Compound & Space group & Theory & Mean surface energy of the equilibrium morphology [J/m2] & Proportion of the equilibrium particle surface occupied by the dominant facet type [%] & Wulff shape flatness & Elongation of the crystal's equilibrium form & Equilibrium crystal shape (ECS) sphericity Ψ & Nanoparticle formation energy (size 5 nm) [eV/atom] \\
\hline
KGe3P3 & Pbam & r2SCAN+rVV10 & 0.57 & 37 & 1.44 & 1.19 & 0.88 & -0.126 \\
FeGaO$_{3}$ (gallium ferrite) & R-3 & r2SCAN+U+rVV10 & 1.66 & 29 & 1.11 & 1 & 0.95 & -1.786 \\
ZrSiSe (zirconium silicon selenide) & I4/mmm & r2SCAN+rVV10 & 0.78 & 64 & 3.59 & 1 & 0.70 & -1.048 \\
C$_{3}$Hf$_{3}$NZr & Pm-3m & DFT (r2SCAN) & 1.73 & 100 & 1 & 1 & 0.81 & -1.121 \\